crystal & symmetry & theory & remark & mixing energy relative to ZnMoO$_{4}$ and MgMoO$_{4}$ in the P2/c structure [meV/atom] \\
\hline
MgZnMo$_{2}$O$_{8}$ & P2 & B3PW91 & doubtful: it includes the strain energy of another functional's geometry & -0.342 \\